At the PBEsol on HSE06 geometries level, a nitrogen–nitrogen defect pair (N_O–N_O) in monoclinic hafnia (P2_1/c, No. 14) (-1 charge state, spin-1/2, at O sites with 4 and 4 Hf neighbors at average distances of 2.20 and 2.20 Å respectively, near-C_i symmetry) (remark: this charge is never the stable one) shows a sum of Hf atomic spin populations of 0.07 electrons, a sum of N atomic spin populations of 0.78 electrons and a sum of O atomic spin populations of 0.16 electrons.